Simulation summary

ordered In$_{0.625}$Al$_{0.375}$P$_{0.375}$As$_{0.625}$ (space group Pm), point defect As$_{P}^{0}$ (next to 4 In), relative to the pure elements, supercell of 32 atoms / DFT-LDA (remark: doubtful: it includes the strain energy of another functional's geometry) / E$_{f}$ 0.1 eV
Ta$_{3}$Mo$_{5}$ (space group P4/mmm), point defect V$_{Mo}^{0}$ (next to 2 Mo and 6 Ta), in the tantalum-rich limit, using a cell of 32 atoms / hybrid DFT (HSE06) (remark: doubtful: it includes the strain energy of another functional's geometry) / E$_{f}$ 3.8 eV
Sc$_{2}$Bi$_{2}$Sb$_{2}$Te$_{9}$, point defect Sb$_{Te}^{0}$ (site 8 of 9) in a sheet, relative to the pure elements, supercell of 30 atoms / DFT-LDA (remark: doubtful: it includes the strain energy of another functional's geometry) / E$_{f}$ 1.0 eV
HgBiAs (space group P3m1), point defect Bi$_{As}^{0}$, relative to the pure elements, supercell of 27 atoms / PET-OMAD-S (machine-learned potential) / E$_{f}$ 0.1 eV
Nb4MoS10 (space group R3m), neutral S vacancy (site 1 of 10), 45-atom cell, from the pure elements / r2SCAN+D3(BJ)-ATM / E$_{f}$ 2.5 eV
Zr$_{2}$PdAu$_{3}$ (space group P4mm), point defect B$_{i}^{0}$, relative to the pure elements, supercell of 24 atoms / r2SCAN+SOC / E$_{f}$ 0.7 eV
AuSnSb (space group P3m1), neutral Au vacancy, 27-atom cell, from the pure elements / DFT (r2SCAN) (remark: doubtful: the cell, or its vacuum, may be too small for this result) / E$_{f}$ 0.7 eV
TiPd$_{3}$Zn$_{2}$ (space group P4/mmm), point defect V$_{Pd}^{0}$ (next to 4 Pd and 8 Zn), relative to the pure elements, supercell of 24 atoms / r2SCAN+rVV10 (remark: doubtful: it includes the strain energy of another functional's geometry) / E$_{f}$ 1.7 eV
Ba$_{2}$ZrSnO$_{6}$ (space group P4/mmm), point defect Sn$_{i}^{0}$, relative to the pure elements, supercell of 30 atoms / DFT (r2SCAN) / E$_{f}$ 9.5 eV
Hf$_{2}$Ga$_{2}$Al (space group Fdd2), point defect Al$_{Hf}^{0}$, relative to the pure elements, supercell of 30 atoms / DFT (r2SCAN) / E$_{f}$ 2.4 eV
Cd$_{5}$HgS$_{3}$Se$_{3}$ (space group P3m1), point defect V$_{Se}^{0}$ (next to 3 Cd and 1 Hg), relative to the pure elements, supercell of 48 atoms / DFT (PBEsol) / E$_{f}$ 1.9 eV
MnHfAs$_{2}$O$_{8}$ (space group I$\bar{4}$m2), point defect V$_{O}^{0}$ (3-fold site), relative to the pure elements, supercell of 36 atoms / hybrid DFT (HSE06) (remark: not the ground state; doubtful: it includes the strain energy of another functional's geometry) / E$_{f}$ 2.3 eV
TaSn$_{3}$S$_{2}$Se$_{6}$ (space group P3m1), point defect V$_{Ta}^{0}$, relative to the pure elements, supercell of 48 atoms / PET-MAD-S 1.6 (machine-learned potential) (remark: doubtful: it includes the strain energy of another functional's geometry) / E$_{f}$ 3.1 eV
Sb3AsS6, neutral As vacancy in a sheet, 40-atom cell, from the pure elements / hybrid DFT (HSE06) (remark: doubtful: it includes the strain energy of another functional's geometry) / E$_{f}$ 1.4 eV
BaSe2O5 (space group C2/c), neutral O vacancy (site 3 of 3), 32-atom cell, from the pure elements / r2SCAN+D4 (remark: doubtful: it includes the strain energy of another functional's geometry) / E$_{f}$ 2.6 eV
Zr4AlC2Sb (space group P-6m2), neutral Al-on-Sb antisite, 32-atom cell, from the pure elements / hybrid DFT (HSE06) (remark: doubtful: it includes the strain energy of another functional's geometry) / E$_{f}$ 0.2 eV
NbW$_{3}$Se$_{7}$Te (space group P3m1), point defect V$_{Se}^{0}$ (site 4 of 7), relative to the pure elements, supercell of 48 atoms / PET-OMAD-S (machine-learned potential) (remark: doubtful: it includes the strain energy of another functional's geometry) / E$_{f}$ 2.8 eV
Sr2CoGe2O7 (space group P-421m), neutral O vacancy (next to 2 Ge), 48-atom cell, from the pure elements / r2SCAN+rVV10 (remark: doubtful: it includes the strain energy of another functional's geometry) / E$_{f}$ 3.9 eV
Mg4IrPdIn2 (space group P-6m2), neutral Mg vacancy (next to 3 In, 1 Ir, 4 Mg and 3 Pd), 32-atom cell, from the pure elements / DFT (PBEsol) / E$_{f}$ 0.8 eV
Rb2Ti6O13 (space group C2/m), neutral Ti vacancy (site 2 of 3), 42-atom cell, from the pure elements / SOGGA (remark: doubtful: it includes the strain energy of another functional's geometry) / E$_{f}$ 14.9 eV
La$_{6}$YS$_{8}$ (space group I4/mmm), point defect V$_{S}^{0}$ (6-fold site), relative to the pure elements, supercell of 30 atoms / TM (remark: doubtful: it includes the strain energy of another functional's geometry) / E$_{f}$ 5.0 eV
V$_{4}$CrMn (space group P4/mmm), point defect v$_{V}^{0}$ (next to 1 Cr, 4 Mn and 9 V), relative to the pure elements, supercell of 24 atoms / hybrid DFT (HSE06) (remark: doubtful: it includes the strain energy of another functional's geometry) / E$_{f}$ 4.5 eV
Hf$_{3}$Zr$_{3}$TaN$_{8}$ (space group R$\bar{3}$m), point defect V$_{Hf}^{0}$, relative to the pure elements, supercell of 30 atoms / DFT (r2SCAN) (remark: doubtful) / E$_{f}$ 3.8 eV
Y$_{6}$ZnSe$_{5}$ (space group C2/m), point defect Zn$_{Se}^{0}$ (site 3 of 3), relative to the pure elements, supercell of 36 atoms / MACE-MPA-0 (machine-learned potential) / E$_{f}$ 3.2 eV